gas-phase reaction YCp2(OtBu) → YCp2 + OtBu by a collision-limit estimate on ωB97M-V//PBE0-D3(BJ) (remark: not checked against measurements) => log10(k∞,max/s⁻¹) at 200 °C -35.5, log10(k∞,max/s⁻¹) at 300 °C -25.9, log10(k∞,max/s⁻¹) at 400 °C -19.2
gas-phase reaction BBr → B + Br by a collision-limit estimate on ωB97M(2)//PBE0-D3(BJ) (remark: not checked against measurements) => log10(k∞,max/s⁻¹) at 200 °C -31.6, log10(k∞,max/s⁻¹) at 300 °C -23.4, log10(k∞,max/s⁻¹) at 400 °C -17.6
gas-phase reaction TaCl4(OtBu) → TaCl4 + OtBu by a collision-limit estimate on ωB97M(2)//PBE0-D3(BJ) (remark: not checked against measurements) => log10(k∞,max/s⁻¹) at 200 °C -26.5, log10(k∞,max/s⁻¹) at 300 °C -18.5, log10(k∞,max/s⁻¹) at 400 °C -12.8
gas-phase reaction P(OiPr)3 → P(OiPr)2 + OiPr by a collision-limit estimate on r2SCAN-D4//PBE0-D3(BJ) (remark: not checked against measurements) => log10(k∞,max/s⁻¹) at 200 °C -19.4, log10(k∞,max/s⁻¹) at 300 °C -12.4, log10(k∞,max/s⁻¹) at 400 °C -7.4
the gas-phase reaction BiMe2(SMe) → BiMe2 + SMe by a collision-limit estimate on CCSD(T)//PBE0-D3(BJ) (remark: not checked against measurements) => log10(k∞,max/s⁻¹) at 200 °C -6.2, log10(k∞,max/s⁻¹) at 300 °C -1.9, log10(k∞,max/s⁻¹) at 400 °C 1.1
gas-phase reaction MoOBr4 → MoOBr3 + Br by a collision-limit estimate on PBE0-D3(BJ) (remark: not checked against measurements) => log10(k∞,max/s⁻¹) at 200 °C 3.0, log10(k∞,max/s⁻¹) at 300 °C 5.5, log10(k∞,max/s⁻¹) at 400 °C 7.3
the gas-phase reaction Mn(hfac)2 → Mn(hfac) + hfac, hfac: hexafluoroacetylacetonato by a collision-limit estimate on ωB97M(2)//PBE0-D3(BJ) (remark: not checked against measurements) => log10(k∞,max/s⁻¹) at 200 °C -30.3, log10(k∞,max/s⁻¹) at 300 °C -21.2, log10(k∞,max/s⁻¹) at 400 °C -14.9
gas-phase reaction InMe2(NiPr2) → InMe2 + NiPr2 by a collision-limit estimate on PBE0-D3(BJ) (remark: not checked against measurements) => log10(k∞,max/s⁻¹) at 200 °C -6.8, log10(k∞,max/s⁻¹) at 300 °C -2.1, log10(k∞,max/s⁻¹) at 400 °C 1.2
gas-phase reaction [InI3]2 → 2 InI3 by a collision-limit estimate on CCSD(T)//PBE0-D3(BJ) (remark: not checked against measurements) => log10(k∞,max/s⁻¹) at 200 °C 7.7, log10(k∞,max/s⁻¹) at 300 °C 9.7, log10(k∞,max/s⁻¹) at 400 °C 11.1
gas-phase reaction HfCl3(acac) → HfCl2(acac) + Cl, acac: acetylacetonato by a collision-limit estimate on CCSD(T)//PBE0-D3(BJ) (remark: not checked against measurements) => log10(k∞,max/s⁻¹) at 200 °C -29.1, log10(k∞,max/s⁻¹) at 300 °C -21.2, log10(k∞,max/s⁻¹) at 400 °C -15.6
gas-phase reaction Ni(thd)2 → Ni(thd) + thd, thd: 2,2,6,6-tetramethyl-3,5-heptanedionato by a collision-limit estimate on ωB97M(2)//PBE0-D3(BJ) (remark: not checked against measurements; a ground state's spin is unsure) => log10(k∞,max/s⁻¹) at 200 °C -20.9, log10(k∞,max/s⁻¹) at 300 °C -13.2, log10(k∞,max/s⁻¹) at 400 °C -7.8
the gas-phase reaction CoCl2 → CoCl + Cl by a collision-limit estimate on ωB97M-V//PBE0-D3(BJ) (remark: not checked against measurements) => log10(k∞,max/s⁻¹) at 200 °C -28.9, log10(k∞,max/s⁻¹) at 300 °C -21.0, log10(k∞,max/s⁻¹) at 400 °C -15.4
gas-phase reaction Se(NMe2)2 → Se(NMe2) + NMe2 by a collision-limit estimate on PBE0-D3(BJ) (remark: not checked against measurements) => log10(k∞,max/s⁻¹) at 200 °C 1.7, log10(k∞,max/s⁻¹) at 300 °C 4.9, log10(k∞,max/s⁻¹) at 400 °C 7.1
gas-phase reaction HfCl2(NMe2)2 → HfCl2(NMe2) + NMe2 by a collision-limit estimate on r2SCAN-D4//PBE0-D3(BJ) (remark: not checked against measurements) => log10(k∞,max/s⁻¹) at 200 °C -21.9, log10(k∞,max/s⁻¹) at 300 °C -14.7, log10(k∞,max/s⁻¹) at 400 °C -9.7
gas-phase reaction WOCl4(SMe2) → WOCl4 + Me2S by a collision-limit estimate on ωB97M-V//PBE0-D3(BJ) (remark: not checked against measurements) => log10(k∞,max/s⁻¹) at 200 °C 10.4, log10(k∞,max/s⁻¹) at 300 °C 11.7, log10(k∞,max/s⁻¹) at 400 °C 12.7
gas-phase reaction SnMe3(NCO) → SnMe3 + NCO by a collision-limit estimate on ωB97M-V//PBE0-D3(BJ) (remark: not checked against measurements) => log10(k∞,max/s⁻¹) at 200 °C -27.0, log10(k∞,max/s⁻¹) at 300 °C -19.1, log10(k∞,max/s⁻¹) at 400 °C -13.6
gas-phase reaction SnH3(iPr) → SnH3 + iPr by a collision-limit estimate on PBE0-D3(BJ) (remark: not checked against measurements) => log10(k∞,max/s⁻¹) at 200 °C -7.8, log10(k∞,max/s⁻¹) at 300 °C -3.2, log10(k∞,max/s⁻¹) at 400 °C 0.1
gas-phase reaction TaCl4(OMe) → TaCl4 + OMe by a collision-limit estimate on PBE0-D3(BJ) (remark: not checked against measurements) => log10(k∞,max/s⁻¹) at 200 °C -22.1, log10(k∞,max/s⁻¹) at 300 °C -15.0, log10(k∞,max/s⁻¹) at 400 °C -10.0
gas-phase reaction InCl3(NH3) → InCl3 + NH3 by a collision-limit estimate on CCSD(T)//PBE0-D3(BJ) (remark: not checked against measurements) => log10(k∞,max/s⁻¹) at 200 °C 3.8, log10(k∞,max/s⁻¹) at 300 °C 6.1, log10(k∞,max/s⁻¹) at 400 °C 7.7
gas-phase reaction ZnCl2(AsH3) → ZnCl2 + AsH3 by a collision-limit estimate on PBE0-D3(BJ) (remark: not checked against measurements) => log10(k∞,max/s⁻¹) at 200 °C 11.4, log10(k∞,max/s⁻¹) at 300 °C 12.1, log10(k∞,max/s⁻¹) at 400 °C 12.5
gas-phase reaction AlH2(OEt) → AlH2 + OEt by a collision-limit estimate on r2SCAN-D4//PBE0-D3(BJ) (remark: not checked against measurements) => log10(k∞,max/s⁻¹) at 200 °C -31.4, log10(k∞,max/s⁻¹) at 300 °C -22.7, log10(k∞,max/s⁻¹) at 400 °C -16.5
gas-phase reaction Si(NMe2)3(NiPr2) → Si(NMe2)3 + NiPr2 by a collision-limit estimate on ωB97M-V//PBE0-D3(BJ) (remark: not checked against measurements) => log10(k∞,max/s⁻¹) at 200 °C -22.2, log10(k∞,max/s⁻¹) at 300 °C -14.6, log10(k∞,max/s⁻¹) at 400 °C -9.2
gas-phase reaction SBr → S + Br by a collision-limit estimate on ωB97M(2)//PBE0-D3(BJ) (remark: not checked against measurements) => log10(k∞,max/s⁻¹) at 200 °C -11.2, log10(k∞,max/s⁻¹) at 300 °C -6.7, log10(k∞,max/s⁻¹) at 400 °C -3.5
gas-phase reaction ZnMe(SiH3) → Zn(SiH3) + Me by a collision-limit estimate on ωB97M-V//PBE0-D3(BJ) (remark: not checked against measurements) => log10(k∞,max/s⁻¹) at 200 °C -15.3, log10(k∞,max/s⁻¹) at 300 °C -9.5, log10(k∞,max/s⁻¹) at 400 °C -5.4